LiPaTiO5 in C2/c | r2SCAN shifted to the HSE06 gap + spin-orbit coupling | threshold energy for direct absorption of 1 per micrometer 5.13 eV | calculated energy difference ΔE (absorption onset minus band gap) 0.33 eV | threshold energy for direct absorption of 10 per micrometer 5.56 eV | direct optical absorption coefficient α at λ = 589 nm 0.00 per μm | ideal solar cell efficiency for a 0.5 μm thick absorber with direct absorption only 0.0 %
C9H13ClO4 in P21 | r2SCAN+rVV10 shifted to the HSE06 gap | threshold energy for direct absorption of 1 per micrometer 5.35 eV | calculated energy difference ΔE (absorption onset minus band gap) 0.17 eV | threshold energy for direct absorption of 10 per micrometer 5.56 eV | direct optical absorption coefficient α at λ = 589 nm 0.00 per μm | ideal solar cell efficiency for a 0.5 μm thick absorber with direct absorption only 0.0 %
Pb3MnBr6Cl2 in C2/m | r2SCAN+U+rVV10 shifted to the HSE06 gap | threshold energy for direct absorption of 1 per micrometer 3.93 eV | calculated energy difference ΔE (absorption onset minus band gap) 0.26 eV | threshold energy for direct absorption of 10 per micrometer 4.21 eV | direct optical absorption coefficient α at λ = 589 nm 0.00 per μm | ideal solar cell efficiency for a 0.5 μm thick absorber with direct absorption only 0.1 %
C8H5FO4 in P21/m | r2SCAN+rVV10 shifted to the HSE06 gap | threshold energy for direct absorption of 1 per micrometer 4.31 eV | calculated energy difference ΔE (absorption onset minus band gap) 0.21 eV | threshold energy for direct absorption of 10 per micrometer 4.40 eV | direct optical absorption coefficient α at λ = 589 nm 0.00 per μm | ideal solar cell efficiency for a 0.5 μm thick absorber with direct absorption only 0.0 %
Fr2CoO3 in Cmcm | r2SCAN+U shifted to the HSE06 gap | threshold energy for direct absorption of 1 per micrometer 3.02 eV | calculated energy difference ΔE (absorption onset minus band gap) 0.03 eV | threshold energy for direct absorption of 10 per micrometer 3.10 eV | direct optical absorption coefficient α at λ = 589 nm 0.00 per μm | ideal solar cell efficiency for a 0.5 μm thick absorber with direct absorption only 4.3 %
Na2UGeO6 in P42/m | r2SCAN shifted to the HSE06 gap | threshold energy for direct absorption of 1 per micrometer 4.49 eV | calculated energy difference ΔE (absorption onset minus band gap) 0.05 eV | threshold energy for direct absorption of 10 per micrometer 5.37 eV | direct optical absorption coefficient α at λ = 589 nm 0.00 per μm | ideal solar cell efficiency for a 0.5 μm thick absorber with direct absorption only 0.0 %
C11H10Cl2N2O9 in P21212 | r2SCAN+rVV10 shifted to the HSE06 gap | threshold energy for direct absorption of 1 per micrometer 4.47 eV | calculated energy difference ΔE (absorption onset minus band gap) 0.02 eV | threshold energy for direct absorption of 10 per micrometer 4.97 eV | direct optical absorption coefficient α at λ = 589 nm 0.00 per μm | ideal solar cell efficiency for a 0.5 μm thick absorber with direct absorption only 0.0 %
AgB3O5 in Pna21 | r2SCAN shifted to the HSE06 gap | threshold energy for direct absorption of 1 per micrometer 5.35 eV | calculated energy difference ΔE (absorption onset minus band gap) 0.84 eV | threshold energy for direct absorption of 10 per micrometer 6.71 eV | direct optical absorption coefficient α at λ = 589 nm 0.00 per μm | ideal solar cell efficiency for a 0.5 μm thick absorber with direct absorption only 0.0 %